Formula, Case, Theory, Remark, Isotropic ¹⁷O hyperfine constant a_iso [MHz], Principal ¹⁷O HFCC (smallest in magnitude) [MHz], Intermediate-magnitude principal value of the ¹⁷O hyperfine tensor [MHz], ¹⁷O hyperfine coupling Azz (largest-magnitude principal value) [MHz]
a-InGaZnO4, "O atom (neighbours Ga at 1.79 Å (which has 4 O), Ga at 1.85 Å (3 O), Zn at 1.95 Å (4 O); 3.06 Å from the defect) at an O vacancy holding one H (charge 0; as H on metal; the missing O was bonded to 1 Ga and 2 Zn; nearest metals Zn at 1.8 Å, Ga at 1.9 Å, Zn at 2.0 Å, Zn at 2.7 Å and Zn at 3.3 Å)", HSE06 on r²SCAN geometries, not checked against measurements; a learned potential made the glass; it may ionize in a larger cell; this form is never the stable one in HSE06, -83.2, -75.1, -75.7, -98.7